Calculated properties

| crystal | method | shortest distance across [Å] | interface dipole [eV] |
|---|---|---|---|
| PdCu3 (100)/cubic Pr2O3 (100) interface | r2SCAN+rVV10 | 1.86 | 0.91 |
| PdCoO2 (0001)/NiTiO3 (0001) interface | r2SCAN+rVV10 | 2.19 | 0.80 |
| PtSi (101)/CuInSe2 (101) interface | r2SCAN+rVV10 | 2.30 | 0.24 |
| WC (11-20)/Si2N2O (100) interface | r2SCAN+rVV10 | 2.03 | -0.69 |
| Ti5Si3 (10-10)/CdP2 (100) interface | r2SCAN+rVV10 | 2.33 | 0.05 |
| P63/mmc Zn(0001) on Pnnm In4Te3(010) | r2SCAN+rVV10 | 2.81 | -0.05 |
| P4/mmm NbRu(111) on Pnma LaAsTe(001) | r2SCAN+rVV10 | 2.72 | 0.73 |
| TiW (100) [bcc (100)]/Si2N2O (110) interface | r2SCAN+rVV10 | 2.00 | -0.55 |